VCu7Ru in Imm2 / DFT-HSE06 (remark: doubtful: it includes the strain energy of another functional's geometry) / ΔH_mix relative to VRu8 (I4/mmm) and VCu8 (I4/mmm) 68.50 meV/atom
VCu3Ru5 in Imm2 / DFT-r2SCAN (remark: doubtful: the cell and its end members may not have kept one structure) / ΔH_mix relative to VRu8 (I4/mmm) and VCu8 (I4/mmm) 14.76 meV/atom